[hybrid DFT (HSE06)] Cu2AlBSe4 (I-4, tetragonal), uniaxial strain ∥ [001]: -3% (remark: without LO-TO splitting): highest optical phonon frequency at Γ = 577 cm^-1
[r²SCAN+rVV10] ReSeTe (P3m1, trigonal) (remark: without LO-TO splitting): highest optical phonon frequency at Γ = 240 cm^-1
[PET-OMat-S (machine-learned potential)] ZrNb3C3 (R3m, rhombohedral), under 4.5 GPa (remark: without LO-TO splitting): highest optical phonon frequency at Γ = 648 cm^-1
[DFT (r2SCAN)] Ba2MnTeO6 (Fm-3m, cubic) (remark: not the ground state; without LO-TO splitting): highest optical phonon frequency at Γ = 658 cm^-1
[DFT (PBEsol)] NaLiSn2I6 (R3, rhombohedral) (remark: without LO-TO splitting): highest optical phonon frequency at Γ = 195 cm^-1
[EAM (force field)] D022 TaNi3 (I4/mmm, tetragonal), (001)-plane biaxial strain: -1.2% (remark: without LO-TO splitting): highest optical phonon frequency at Γ = 295 cm^-1
[DFT (r2SCAN)] Sc2InN3 (Pmmm, orthorhombic) (remark: without LO-TO splitting): highest optical phonon frequency at Γ = 629 cm^-1
[SevenNet-l3i5 (machine-learned potential)] LaNaOTe (P4/nmm, tetragonal) (remark: without LO-TO splitting): highest optical phonon frequency at Γ = 437 cm^-1